{"formula": "Pt3Pd5", "sg": "R-3m", "case": "neutral Pt-on-Pd antisite (site 1 of 3), 32-atom cell", "xc": "PBEsol", "density of states within about 0.4 eV of the Fermi level [states/eV per atom]": 1.619}
{"formula": "InGaAl3P5", "sg": "No. 8", "xc": "HSE06", "theoretical widest gap near the Fermi level [eV]": 1.837, "theoretical gap between filled and empty levels [eV]": 1.837}
{"formula": "Zr2V3Mn", "sg": "R-3m", "case": "Hf substituting for Zr, 1 in 8", "xc": "rev-vdW-DF2", "density of states within about 0.4 eV of the Fermi level [states/eV per atom]": 1.133}
{"formula": "HfPdCuIn", "sg": "F-43m", "case": "(110) surface, 9.1 Å film", "xc": "HSE06", "theoretical band gap [eV]": 0.00}
{"formula": "W2RuNi", "sg": "No. 139", "xc": "MS1", "density of states within about 0.2 eV of the Fermi level [states/eV per atom]": 0.448, "mean Fermi velocity [10⁵ m/s]": 6.634}
{"formula": "CoPd", "sg": "P-6m2", "case": "(11-20) surface, 4.0 Å film", "xc": "PBEsol+DMFT", "largest lasting moment of a d shell in the paramagnet [μB]": 1.939, "largest instantaneous moment of a d shell [μB]": 2.022}
{"formula": "Sr4Ga2SiGeN2", "sg": "No. 6", "xc": "r²SCAN", "density [g/cm³]": 4.411, "mean distance to the nearest neighbour [Å]": 2.288, "lattice constant a [Å]": 6.916, "lattice constant b [Å]": 4.050, "lattice constant c [Å]": 8.774, "β of the conventional cell [°]": 108.6}
{"formula": "Sr2PdGe2", "sg": "No. 12", "case": "(010) face, 8.8 Å slab", "xc": "r²SCAN", "mean distance to the nearest neighbour [Å]": 2.709, "distance between the film's outermost nuclei [Å]": 6.947, "shortest distance between two atoms [Å]": 2.320}
{"formula": "Sc8Ge3BiTe4", "sg": "No. 166", "case": "aluminum-for-germanium substitution, sublattice concentration 1/6", "xc": "r²SCAN", "substitution energy [eV]": 2.17}
{"formula": "In2AlNAs2", "sg": "No. 156", "xc": "r²SCAN", "formation energy [eV per atom]": -0.20}
{"formula": "Pd3Te2", "sg": "No. 72", "case": "(010) face, 5.5 Å slab", "xc": "r²SCAN", "density of states within about 0.2 eV of the Fermi level [states/eV per atom]": 0.715}
{"formula": "Sr2PtNSb", "sg": "P4/mmm", "case": "Pb substituting for Sb, 1 in 6", "xc": "r²SCAN", "substitution energy [eV]": 1.10}